| crystal | space group | theory | result |
|---|---|---|---|
| shandite-type Sn2Co3S2 | - | r2SCAN | imaginary dielectric function ε2 (interband only) at 3 eV 14; imaginary dielectric function ε2 (interband only) at 5 eV 9.8 |
| HfPd3Pt4 | Immm | r2SCAN | intraband plasma frequency 4.44 eV; root mean square (RMS) electron velocity on the Fermi surface 4.45 ×10⁵ m/s; ρ0λ product 13.2 ×10⁻¹⁶ Ω m²; minimum plasma energy ħω_p 3.14 eV; maximum Drude plasma frequency 5.05 eV; ρ0λ along the best axis 10.2 ×10⁻¹⁶ Ω m² |
| CaSr3 | C2/m | r2SCAN | E_form 0.01 eV/atom |
| Cu3Pd4Sb | Pmma | r2SCAN | mean atoms-in-molecules (AIM) basin volume for Pd 16.0 Å3; mean atoms-in-molecules (AIM) basin volume for Cu 11.5 Å3; mean atoms-in-molecules (AIM) basin volume for Sb 16.3 Å3 |
| goosecreekite (CaAl2Si6O16·5H2O) | - | r2SCAN | Al 3p orbital occupancy per atom 0.7; centroid of the occupied Al 3p PDOS (E_VBM = 0) -3.23 eV; H 1s orbital occupancy per atom 0.3; centroid of the occupied H 1s PDOS (E_VBM = 0) -6.05 eV; Si 3p orbital occupancy per atom 0.9; centroid of the occupied Si 3p PDOS (E_VBM = 0) -4.32 eV |
| PuLiCl5 | C2/c | r²SCAN+rVV10 | NN Li–Cl separation 2.36 Å; NN Pu–Cl separation 2.56 Å |
| Ti3GeC | Cmcm | r2SCAN | imaginary dielectric function ε2 (interband only) at 3 eV 14; imaginary dielectric function ε2 (interband only) at 5 eV 12 |
| Ni3Cu3Se8 | R-3m | r2SCAN | total magnetic moment per atom 0.12 μB/atom |
| C6H8N12Zn | P-1 | r²SCAN+rVV10 | stiffness coefficient c24 0.4 GPa; stiffness coefficient c25 -0.9 GPa; stiffness coefficient c26 0.3 GPa; stiffness coefficient c34 0.3 GPa; stiffness coefficient c35 4.3 GPa; stiffness coefficient c36 -0.8 GPa |
| Y6Si2AsSe3 | C2/m | r2SCAN | occupied As 4p band centre relative to EF -3.01 eV; Se 4p orbital occupancy per atom 4.7; occupied Se 4p band centre relative to EF -4.44 eV |
| CaLaP | I4/mmm | r²SCAN+rVV10 | NN Ca–P separation 3.04 Å; NN La–P separation 3.10 Å |
| Sc2MgF8 | C2/m | r2SCAN | mean atomic volume 11.8 A^3/atom |